| Formula | Space group | System | Method | Result |
|---|---|---|---|---|
| Fe₃Al₇Ge₃ | P6₃/mmc, No. 194 | - | DFT (PBE) | theoretical band gap on the k-point mesh, which may exceed the true gap (0 if below 0.1 eV) 0.00 eV |
| Ge₂SbAlTe₅ | P3m1, No. 156 | P3m1 configuration, 40% heteroatomic pairs | rev-vdW-DF2 | volume per atom 29 Å³/atom |